{"formula": "LuZn2", "sg": "Imma, no. 74", "xc": "DFT-r2SCAN", "C44 [GPa]": 50.9, "C55 [GPa]": 67.0, "C66 [GPa]": 47.9}
{"formula": "Ca3NiTiO6", "sg": "R-3c, no. 167", "xc": "r2SCAN+U", "C11 [GPa]": 205, "C12 [GPa]": 80.5, "C13 [GPa]": 57.2, "C33 [GPa]": 299, "C44 [GPa]": 65.2, "C14 [GPa]": 10.8}
{"formula": "Pr9Sb5O5", "sg": "P4/n", "xc": "r2SCAN+rVV10", "C16 [GPa]": -18.1}
{"formula": "NbV4Mo", "sg": "F-43m, no. 216", "xc": "DFT-r2SCAN", "C11 [GPa]": 309, "C12 [GPa]": 166, "C44 [GPa]": 75.7}
{"formula": "Ca2GaTaO6", "sg": "P21/c", "xc": "DFT-r2SCAN", "C46 [GPa]": 5.0}
{"formula": "γ-magnesium hydride", "sg": "Pbcn, no. 60", "xc": "DFT-r2SCAN", "C11 [GPa]": 85.9, "C12 [GPa]": 33.7, "C13 [GPa]": 34.6, "C22 [GPa]": 92.5, "C23 [GPa]": 18.6, "C33 [GPa]": 107}
{"formula": "Co3Se8", "sg": "R-3", "xc": "DFT-r2SCAN", "C11 [GPa]": 142, "C12 [GPa]": 52.7, "C13 [GPa]": 45.9, "C33 [GPa]": 160, "C44 [GPa]": 66.1, "C14 [GPa]": 3.8}
{"formula": "Ba2Pt6GaSb", "sg": "C2/m, no. 12", "xc": "DFT-r2SCAN", "C44 [GPa]": 46.0, "C55 [GPa]": 28.4, "C66 [GPa]": 34.7, "C15 [GPa]": -4.6, "C25 [GPa]": -13.7, "C35 [GPa]": -3.4}
{"formula": "C16H16Cl2N4O6", "sg": "P-1, no. 2", "xc": "r2SCAN+rVV10", "C44 [GPa]": 10.7, "C55 [GPa]": 7.6, "C66 [GPa]": 5.7, "C14 [GPa]": 0.2, "C15 [GPa]": -3.1, "C16 [GPa]": -6.3}
{"formula": "C13H17N3O", "sg": "Cc", "xc": "r2SCAN+rVV10", "C44 [GPa]": 8.9, "C55 [GPa]": 5.3, "C66 [GPa]": 5.5, "C15 [GPa]": -0.4, "C25 [GPa]": -1.5, "C35 [GPa]": 0.5}
{"formula": "C13H11N3O", "sg": "P-1, no. 2", "xc": "r2SCAN+rVV10", "C44 [GPa]": 9.1, "C55 [GPa]": 6.9, "C66 [GPa]": 8.6, "C14 [GPa]": -2.0, "C15 [GPa]": 0.6, "C16 [GPa]": -7.2}
{"formula": "Mg3CrN4", "sg": "Pmn2_1, no. 31", "xc": "DFT-r2SCAN", "C11 [GPa]": 222, "C12 [GPa]": 106, "C13 [GPa]": 97.9, "C22 [GPa]": 226, "C23 [GPa]": 95.2, "C33 [GPa]": 178}
{"formula": "C22H24N2O6", "sg": "P-1", "xc": "r2SCAN+rVV10", "C45 [GPa]": -2.1, "C46 [GPa]": 1.8, "C56 [GPa]": 1.3}
{"formula": "Pt3Au2", "sg": "R-3m", "xc": "DFT-r2SCAN", "C11 [GPa]": 316, "C12 [GPa]": 189, "C13 [GPa]": 173, "C33 [GPa]": 289, "C44 [GPa]": 26.2, "C14 [GPa]": -12.6}
{"formula": "Tl2Ge2S5", "sg": "C2/c, no. 15", "xc": "r2SCAN+rVV10", "C46 [GPa]": 1.7}
{"formula": "CaAu2Sn2", "sg": "C2/m, no. 12", "xc": "DFT-r2SCAN", "C11 [GPa]": 108, "C12 [GPa]": 51.7, "C13 [GPa]": 60.3, "C22 [GPa]": 96.8, "C23 [GPa]": 55.3, "C33 [GPa]": 110}
{"formula": "Pd2Pt3Cu3", "sg": "C2/m, no. 12", "xc": "DFT-r2SCAN", "C11 [GPa]": 296, "C12 [GPa]": 135, "C13 [GPa]": 180, "C22 [GPa]": 280, "C23 [GPa]": 180, "C33 [GPa]": 271}
{"formula": "Na2AgInF6", "sg": "R3, no. 146", "xc": "DFT-r2SCAN", "C15 [GPa]": -2.4}
{"formula": "LiAlCl4", "sg": "P21/c", "xc": "DFT-r2SCAN", "C44 [GPa]": 6.2, "C55 [GPa]": 7.7, "C66 [GPa]": 5.3, "C15 [GPa]": 1.8, "C25 [GPa]": -0.8, "C35 [GPa]": -0.2}
{"formula": "samarium phosphate (SmPO4)", "sg": "P2_1/c, no. 14", "xc": "DFT-r2SCAN", "C46 [GPa]": -14.7}
{"formula": "Ti5Ta2Al2", "sg": "C2/m, no. 12", "xc": "DFT-r2SCAN", "C11 [GPa]": 179, "C12 [GPa]": 123, "C13 [GPa]": 76.1, "C22 [GPa]": 158, "C23 [GPa]": 118, "C33 [GPa]": 201}
{"formula": "Sc3ZnAl3", "sg": "Imm2, no. 44", "xc": "DFT-r2SCAN", "C44 [GPa]": 71.0, "C55 [GPa]": 49.6, "C66 [GPa]": 85.1}
{"formula": "Cr3(P2O7)2", "sg": "P-1", "xc": "r2SCAN+U", "C11 [GPa]": 172, "C12 [GPa]": 51.8, "C13 [GPa]": 65.4, "C22 [GPa]": 110, "C23 [GPa]": 62.4, "C33 [GPa]": 233}
{"formula": "Mn2VTe4", "sg": "C2/m, no. 12", "xc": "DFT-r2SCAN", "C44 [GPa]": 22.1, "C55 [GPa]": 24.8, "C66 [GPa]": 30.1, "C15 [GPa]": -4.6, "C25 [GPa]": 3.8, "C35 [GPa]": 2.2}
{"formula": "PdInF6", "sg": "P-1", "xc": "DFT-r2SCAN", "C44 [GPa]": 46.7, "C55 [GPa]": 35.8, "C66 [GPa]": 28.5, "C14 [GPa]": 19.6, "C15 [GPa]": -0.1, "C16 [GPa]": 3.8}
{"formula": "BaZnCl4", "sg": "Pnna", "xc": "r2SCAN+rVV10", "C44 [GPa]": 5.7, "C55 [GPa]": 7.9, "C66 [GPa]": 16.1}
{"formula": "NbVC", "sg": "P3m1", "xc": "DFT-r2SCAN", "C11 [GPa]": 429, "C12 [GPa]": 147, "C13 [GPa]": 120, "C33 [GPa]": 420, "C44 [GPa]": 46.3, "C14 [GPa]": -45.2}
{"formula": "Y4RuIr3", "sg": "I4/mmm", "xc": "DFT-r2SCAN", "C11 [GPa]": 212, "C12 [GPa]": 97.0, "C13 [GPa]": 99.3, "C33 [GPa]": 205, "C44 [GPa]": 57.2, "C66 [GPa]": 35.9}
{"formula": "Y4Al4O11", "sg": "P1", "xc": "DFT-r2SCAN", "C24 [GPa]": 2.8, "C25 [GPa]": -0.1, "C26 [GPa]": 13.4, "C34 [GPa]": 2.9, "C35 [GPa]": -1.2, "C36 [GPa]": 6.5}
{"formula": "Ag2AuF", "sg": "P4/mmm", "xc": "DFT-r2SCAN", "C11 [GPa]": 171, "C12 [GPa]": 74.3, "C13 [GPa]": 98.3, "C33 [GPa]": 155, "C44 [GPa]": 4.0, "C66 [GPa]": 6.4}
{"formula": "Ag2CrO5", "sg": "C2/c, no. 15", "xc": "DFT-r2SCAN", "C11 [GPa]": 108, "C12 [GPa]": 40.4, "C13 [GPa]": 70.3, "C22 [GPa]": 75.9, "C23 [GPa]": 45.1, "C33 [GPa]": 122}
{"formula": "InAl2N3", "sg": "Cmc2_1, no. 36", "xc": "DFT-r2SCAN", "C44 [GPa]": 95.9, "C55 [GPa]": 94.1, "C66 [GPa]": 103}